Calculated properties

Crystal, Space group, System, Theory, Remark, Result
Ge4SeTe3, "Pm, monoclinic", "ε_[100] = +1.6%, uniaxial", r²SCAN, doubtful: the gap is so narrow that the bands may be inverted, harmonic average of the effective mass of holes over crystal directions 0.129 m_0
CdCoC4N4Se4, "I-4, tetragonal", -, HSE, -, harmonic average of the effective mass of holes over crystal directions 2.253 m_0; largest single-site spin moment (m_max) 2.514 μB
γ-MgH2, "Pbcn, orthorhombic", "ε_[010] = -0.8%, uniaxial", r²SCAN, -, "harmonic average of the effective mass of holes over crystal directions 1.147 m_0; energy difference ΔE with respect to the unstrained lattice 0.200 meV per atom; uniaxial stress (+ tensile, − compressive) -0.646 GPa"
PbMg2Zn2SeTe4, "Cm, monoclinic", lattice fixed to that of HgMg2Zn2SeTe4, GGA-PBEsol, -, harmonic average of the effective mass of holes over crystal directions 0.359 m_0